Calculated properties

## beta-Si₃N₄ in P6₃/m, hexagonal
BLYP results
m_h* (harmonic average over directions): 1.087 m_0

## O6 Si2 Sn1 in C222, orthorhombic, biaxially strained by +3% in the (100) plane
r²SCAN results
remark: doubtful
m_h* (harmonic average over directions): 2.229 m_0

## Al2 N4 Sc1 Y1 in Pmm2, orthorhombic, biaxially strained by -0.75% in the (100) plane
PBEsol results
m_h* (harmonic average over directions): 0.416 m_0

## F1 Mg1 P1 Zn1 in P6̄m2, hexagonal
PBE+D3 results
remark: doubtful
m_h* (harmonic average over directions): 0.267 m_0

## Al1 Lu1 O3 in Imma, orthorhombic, under +4.5% shear between [100] and [010]
r²SCAN results
m_h* (harmonic average over directions): 1.004 m_0
strain energy per atom: 6.027 meV/atom
shear stress component: 4.485 GPa

## Sb1 Sc1 Se2 Te1 in R3m, rhombohedral
LDA results
m_h* (harmonic average over directions): 0.684 m_0
VRH shear modulus G: 23.44 GPa
polycrystalline Young's modulus (Hill): 58.70 GPa
elastic constant C11: 89.07 GPa
elastic constant C12: 29.63 GPa

## Cu1 In1 O8 W2 in P2, monoclinic
PBEsol results
remark: doubtful
m_h* (harmonic average over directions): 2.781 m_0

## O6 Pb1 Sr1 Ti2 in Amm2, orthorhombic, with the lattice vectors of BaSrTi₂O₆
mBJ results
remark: doubtful
m_h* (harmonic average over directions): 1.087 m_0

## Al3 B1 N4 in Cmc2₁, orthorhombic
PBE results
m_h* (harmonic average over directions): 0.682 m_0

## rock-salt RbF in Fm-3m
GLLB-SC results
m_h* (harmonic average over directions): 3.400 m_0

## ordered NaTa₀.₅Nb₀.₅O₃ in R3, rhombohedral, biaxially strained by +2% in the (0001) plane
LDA results
remark: doubtful
m_h* (harmonic average over directions): 2.729 m_0

## Br3 Ca1 Li1 in Pm3̄m, cubic
r²SCAN results
remark: doubtful
m_h* (harmonic average over directions): 1.436 m_0

## Cd1 Cl6 Cs2 Pb1 in P4/mmm, tetragonal, biaxially strained by -0.5% in the (001) plane
WC results
m_h* (harmonic average over directions): 0.230 m_0

## Cd1 O3 Sn1 in R32, rhombohedral, biaxially strained by -3% in the (0001) plane
PBE+D3(BJ) results
remark: doubtful: the gap is so narrow that the bands may be inverted
m_h* (harmonic average over directions): 1.478 m_0

## O5 Ta2 in Pmmn, orthorhombic, +2.25% strain applied along the [010] axis
PBEsol results
m_h* (harmonic average over directions): 2.224 m_0
strain energy per atom: 5.398 meV/atom
axial stress under uniaxial loading (tensile positive): 5.721 GPa

## Cd1 Mn1 Se2 in Cm, monoclinic, biaxially strained by +1.6% in the (010) plane, cell otherwise fixed
PBEsol results
m_h* (harmonic average over directions): 0.994 m_0
max. atomic spin moment m_s: 4.181 μ_B
strain energy per atom: 4.369 meV/atom
mean in-plane normal stress in the tension-positive convention: 1.701 GPa

## Ge5Si3 in R3m, +1.5% uniaxial strain along [0001]
LAK results
m_h* (harmonic average over directions): 0.136 m_0

## Ba1 F6 Sn1 in P2/m, monoclinic
PBE results
remark: doubtful
m_h* (harmonic average over directions): 0.874 m_0

## SnZnO2 in P4mm
r²SCAN+rVV10 results
remark: doubtful
m_h* (harmonic average over directions): 1.012 m_0

## C2 Si1 Ti1 in P6₃mc, hexagonal
PBE results
remark: doubtful
m_h* (harmonic average over directions): 1.628 m_0

## Al2 B3 N5 in R3m, rhombohedral, +3% strain applied along the [0001] axis
PBEsol results
m_h* (harmonic average over directions): 0.957 m_0
strain energy per atom: 14.76 meV/atom
axial stress under uniaxial loading (tensile positive): 20.45 GPa

## Ge1 O3 Zn2 in P3m1, trigonal
optB86b-vdW results
m_h* (harmonic average over directions): 2.416 m_0

## O5 Sn1 W1 in Cc, monoclinic, at 2 gigapascals
r²SCAN results
remark: doubtful
m_h* (harmonic average over directions): 7.449 m_0

## PbGe4Se3Te2 in R3m, +2.4% biaxial strain in the (0001) plane
optB88-vdW results
remark: doubtful
m_h* (harmonic average over directions): 0.248 m_0